tetragonal CoMoRuTi3 (P4mm) by MACE-MPA-0 (machine-learned potential) (remark: without LO-TO splitting) => ω_max(Γ) 293 1/cm
tetragonal HfSiSe (hafnium silicon selenide) (P4/nmm), biaxially strained by +1% in the (001) plane by DFT-r2SCAN => min. optical phonon freq. at Γ (imag. as negative) 90.13 1/cm
ZrTiVSi3 (Amm2), +1.5% shear strain between [001] and [010] by DFT-PBEsol => D(E) averaged from about 0.2 eV below to about 0.2 eV above EF 0.474 states/eV per atom, energy relative to the unstrained structure 1.227 meV atom⁻¹, τ_shear 1.734 GPa
orthorhombic Ge2O3 (Cmcm) by rev-vdW-DF2 => ΔEf -1.5 eV atom⁻¹